First-principles data

crystal, space group, case, theory, result
NiIn₃, Immm, -, LDA, DOS near EF (about ±0.2 eV) 0.452 states/eV per atom
V₄CN₃, Cmmm, -, PBEsol, DOS near EF (about ±0.2 eV) 0.716 states/eV per atom
BaPd₂As₂, C2/m, -, revTPSS, DOS near EF (about ±0.2 eV) 0.464 states/eV per atom
AuCu₂In, F4̄3m, at the lattice parameters of AuCu₂Ti, r2SCAN+rVV10, DOS near EF (about ±0.2 eV) 0.242 states/eV per atom; average electron speed at the Fermi level 13.66 10⁵ m/s